DFT results

r²SCAN predicts that NaHgSb (P4/nmm) has a density of states within about 0.2 eV of the Fermi level of 0.231 states/eV per atom.
OFR2 predicts that cubic Mo1 W4 Zr1 (F-43m, No. 216) has a density of states within about 0.2 eV of the Fermi level of 1.116 states/eV per atom.